[r²SCAN+D3(BJ)] tin disulfide (SnS2), nanosheet, bilayer, 180° twist, S on top of S: electron affinity = 5.22 eV
[revPBE+D3(BJ)] gallium selenide (GaSe), nanosheet, bilayer, 0° twist, Se at the hollow site: electron affinity = 3.73 eV
[r²SCAN+D3(BJ)] ordered GaSe0.5S0.5, nanosheet, 180°-twisted bilayer, S-on-Ga stacking (remark: doubtful): electron affinity = 3.65 eV
[optB86b-vdW] molybdenum disulphide (MoS2), nanosheet, bilayer, 0° twist, S at the hollow site (remark: doubtful): electron affinity = 4.31 eV
[DFT (LDA)] HgGeSe2, nanosheet, bilayer, 0° twist, Se atop Se (remark: doubtful: the smearing may have much effect on the result): electron affinity = 5.61 eV
[PBE+D3(BJ)] Sb2Se2Te, nanosheet, parallel-stacked bilayer, Se on top of Te: electron affinity = 4.64 eV
[PBE+D3(BJ)] PtSeTe, nanosheet (remark: doubtful): electron affinity = 4.60 eV
[rev-vdW-DF2] tungsten diselenide (WSe2), nanosheet: electron affinity = 3.70 eV
[PBE+D3(BJ)] hafnium diselenide (HfSe2), nanosheet, bilayer, 180° twist, Se on top of Se: electron affinity = 5.07 eV
[HSEsol] ScInSTe2, nanosheet, parallel-stacked bilayer, S on top of Te (remark: doubtful): electron affinity = 4.69 eV
[PBE+D3(BJ)] ordered In0.5Ga0.5Se, nanosheet, parallel-stacked bilayer, Se on top of In (remark: doubtful): electron affinity = 4.73 eV
[DFT (LDA)] boron nitride (BN), nanosheet: electron affinity = 1.61 eV